DFT results

4H-SiC [P6$_3$mc], defect pair of a boron substitutional on carbon and a sulfur substitutional on carbon, 4H polytype, charge state +1, point group Cs by HSE06 at r2SCAN's lattice -> interatomic distance d_B–Si from the defect B, averaged over 4 adjacent Si atoms 1.904 Å